First-principles data

crystal	space group	case	functional	remark	result
4H-SiC	-	pair made of a missing carbon atom and a vanadium-for-silicon substitution, lowest-energy structure taken separately for each charge	HSE06 hybrid DFT	the spin is unsure; it may have changed its form; not checked against measurements	thermodynamic transition level ε(0/-1) relative to the valence band maximum at a hydrostatic volumetric strain of -1.5% 1.743 eV
alpha-Al2O3	R-3c	Ga on Al's site next to Hf on Al's site, in its lowest form at each charge	HSE06 hybrid DFT	not checked against measurements	thermodynamic transition level ε(+1/-1) relative to the valence band maximum at a hydrostatic volumetric strain of -1.5% 6.322 eV; thermodynamic transition level ε(+1/-1) relative to the valence band maximum at a hydrostatic volumetric strain of +1.5% 6.115 eV; (+1/-1) charge transition level above the VBM at -2% biaxial strain in the (001) plane 6.414 eV; (+1/-1) charge transition level above the VBM at +2% biaxial strain in the (001) plane 5.794 eV; (+1/-1) charge transition level above the VBM at -1% strain under uniaxial stress along [100] 6.252 eV; (+1/-1) charge transition level above the VBM at +1% strain under uniaxial stress along [100] 6.143 eV